Calculated properties

Compound & Space group & Case & Theory & Remark & ΔE_sub [eV] \\
\hline
L21 VFe2Al & - & Fe-site Zn (Zn_Fe), 1 of 16 replaced & PW91 & doubtful: it includes the strain energy of another functional's geometry & 1.5 \\
PdNiSi & Cm, #8 & Si-site As (As_Si) (next to 4 Ni and 5 Pd), 1 of 9 replaced & DFT (r2SCAN) & doubtful: it includes the strain energy of another functional's geometry & 1.0 \\
CdZn2O3 & P3m1, #156 & Cd-site La (La_Cd), 1 of 4 replaced & DFT-PBE & - & -4.5 \\
GeSi5 & C2/m, #12 & Si-site As (As_Si) (site 2 of 5), 1 of 30 replaced & PET-OMAD-S (machine-learned potential) & - & 0.3 \\
BaCaTi2O6 & Amm2, #38 & Ba-site Cs (Cs_Ba), 1 of 4 replaced & DFT (r2SCAN) & - & 5.9 \\
K2As2SnS6 & P-3, #147 & As-site Si (Si_As), 1 of 6 replaced & r²SCAN+rVV10 & doubtful: it includes the strain energy of another functional's geometry & 0.4 \\
V5S4 & I4/m, #87 & S-site Te (Te_S), 1 of 12 replaced & DFT-PBE & doubtful: it includes the strain energy of another functional's geometry & 2.4 \\
HfSnS2Se2 & Pm, #6 & Hf-site Ti (Ti_Hf), 1 of 4 replaced & PET-OMAD-S+D3(BJ) (machine-learned potential) & - & 0.8 \\
anatase-type ZrO2 & - & Zr-site Hf (Hf_Zr), 1 of 18 replaced & r²SCAN+D3(BJ)-ATM & doubtful: it includes the strain energy of another functional's geometry & -0.2 \\
Al5P4As & R3m & Ge substituting for P (site 1 of 4), 1 in 12 & DFT (r2SCAN) & doubtful: it includes the strain energy of another functional's geometry & 2.6 \\
FeSi-type RuSi & - & Si-site As (As_Si), 1 of 16 replaced & revTPSS & doubtful: it includes the strain energy of another functional's geometry & 1.4 \\
Sb2STe2 & R3m, #160 & Te-site As (As_Te) (6-fold site), 1 of 14 replaced & PET-OMat-S+D3(BJ) (machine-learned potential) & - & 0.5 \\
Ta2NbC3 & C2/m & W substituting for Nb, 1 in 5 & PW91 & doubtful: it includes the strain energy of another functional's geometry & 1.7 \\
Sn2WMoS8 & Pmm2, #25 & Sn-site Sb (Sb_Sn) (site 1 of 2), 1 of 4 replaced & r²SCAN+SOC & doubtful: it includes the strain energy of another functional's geometry & 0.3 \\
Zn3InGaO6 & R3m, #160 & In-site Ge (Ge_In), 1 of 4 replaced & vdW-DF-cx & doubtful: it includes the strain energy of another functional's geometry & 1.1 \\
scheelite LaNbO4 & - & La-site Zr (Zr_La), 1 of 4 replaced & DFT-PBE & - & 2.5 \\
A15 V3Ge & Pm-3n, #223 & Ge-site Ga (Ga_Ge), 1 of 8 replaced & DFT-PBEsol & - & 0.8 \\
NbMoN2 & Pmm2, #25 & Nb-site W (W_Nb), 1 of 8 replaced & RPBE & doubtful: it includes the strain energy of another functional's geometry & 2.1 \\
SiC & Imm2, #44 & Si-site In (In_Si) (site 2 of 3), 1 of 15 replaced & SevenNet-0 (machine-learned potential) & - & 1.4 \\
Hf3CN2 & P2/m, #10 & N-site O (O_N) (site 1 of 3), 1 of 8 replaced & rSCAN & doubtful: it includes the strain energy of another functional's geometry & -1.2 \\
SnSi5C6 & P3m1 & Sb substituting for Sn, 1 in 4 & PBEsol+D3 & doubtful: it includes the strain energy of another functional's geometry & 1.3 \\
TaNbAl6 & C2/m, #12 & Al-site Zn (Zn_Al) (next to 8 Al, 1 Nb and 3 Ta), 1 of 18 replaced & MACE-MPA-0 (machine-learned potential) & - & 0.4 \\
cubic Laves phase Be2Ta & - & Ta-site Mo (Mo_Ta), 1 of 8 replaced & r²SCAN+SOC & - & -0.5 \\
WTe2 & Pmn21 & Cl substituting for Te (site 3 of 4), 1 in 16 & SevenNet-l3i5 (machine-learned potential) & doubtful: it includes the strain energy of another functional's geometry & -0.5 \\
In4Se3S & P3m1, #156 & S-site Br (Br_S), 1 of 4 replaced & PET-OMat-S+D3(BJ) (machine-learned potential) & - & 0.3 \\
ZrSnSe4 & P-3m1, #164 & Sn-site Ga (Ga_Sn), 1 of 4 replaced & vdW-DF & doubtful: it includes the strain energy of another functional's geometry & 0.5 \\
TaP & I41md & V substituting for Ta, 1 in 18 & DFT-PBEsol & - & 0.4 \\
Nb4VSe8 & P6_3/mmc, #194 & Se-site I (I_Se) (3-fold site), 1 of 16 replaced & DFT-PBEsol & - & 0.5 \\
InAl3As4 & P-43m, #215 & Al-site Mg (Mg_Al), 1 of 12 replaced & PBEsol+D3(BJ) & doubtful: it includes the strain energy of another functional's geometry & 0.7 \\
InP & I-4m2, #119 & In-site Pb (Pb_In), (001)-oriented, in-plane biaxial strain of -0.5%, 1 of 16 sites doped & PBE+D3(BJ) & doubtful: it includes the strain energy of another functional's geometry & 1.4 \\
KY2CuS4 & Cmcm, #63 & S-site As (As_S) (next to 4 Y), 1 of 16 replaced & DFT-PBEsol & - & 2.8 \\
In3GaP4 & Amm2, #38 & In-site Ti (Ti_In) (site 2 of 2), 1 of 12 replaced & DFT (r2SCAN) & doubtful: it includes the strain energy of another functional's geometry & -0.3 \\